PET-OMat-S (machine-learned potential) run on MgZnO2 (#31), biaxially strained by -0.8% in the (001) plane finished: E(ε) − E(0) = 0.979 meV per atom, average in-plane normal stress (+ tensile, − compressive) = -1.578 GPa
DFT (PBEsol) run on MgZnGe2O6 (#146), biaxially strained by -2% in the (0001) plane finished: E(ε) − E(0) = 12.07 meV per atom, average in-plane normal stress (+ tensile, − compressive) = -9.536 GPa
PET-OMat-S (machine-learned potential) run on Sc2InN3 (#12), +1.5% strain along [001], no Poisson relaxation finished: E(ε) − E(0) = 2.804 meV per atom, σ (uniaxial, tension positive) = 4.911 GPa
DFT (PBE) run on Ga2SiO5 (#62), biaxially strained by -2% in the (010) plane finished: E(ε) − E(0) = 7.348 meV per atom, average in-plane normal stress (+ tensile, − compressive) = -4.501 GPa
DFT (PBEsol) run on SrCaTi2O6 (#121), ε_biax = +1.6% in the (001) plane, all other strains zero finished: E(ε) − E(0) = 6.463 meV per atom, average in-plane normal stress (+ tensile, − compressive) = 5.914 GPa
DFT (PBE) run on GeSi2O6 (#21), +3% strain along [010], no Poisson relaxation finished: E(ε) − E(0) = 5.729 meV per atom, σ (uniaxial, tension positive) = 4.142 GPa
MACE-MPA-0 (machine-learned potential) run on Fe2Pt3Ni3 (#99), uniaxial strain ε = -1% along [001] finished: E(ε) − E(0) = 0.728 meV per atom, σ (uniaxial, tension positive) = -1.753 GPa
PBE+D3(BJ) run on Bi3SbTe6 (#6), biaxially strained by -1.5% in the (001) plane finished: E(ε) − E(0) = 3.098 meV per atom, average in-plane normal stress (+ tensile, − compressive) = -1.014 GPa
DFT (PBE) run on ZrCo3B2 (P6/mmm), +2% uniaxial strain along [11-20] (remark: doubtful) finished: E(ε) − E(0) = 3.316 meV per atom
r2SCAN+SOC run on Ti12In2TlSn (#187), uniaxial strain ε = +1.5% along [0001] (remark: doubtful: it includes the strain energy of another functional's geometry) finished: E(ε) − E(0) = -0.004 meV per atom
MACE-MPA-0 (machine-learned potential) run on inverse spinel MgGa2O4 (#74), uniaxial strain ε = -2.4% along [010] finished: E(ε) − E(0) = 4.663 meV per atom, σ (uniaxial, tension positive) = -5.968 GPa
PET-MAD-S 1.6 (machine-learned potential) run on Al2NAs (#31), uniaxial strain ε = +1% along [100] finished: E(ε) − E(0) = 0.709 meV per atom, σ (uniaxial, tension positive) = 1.430 GPa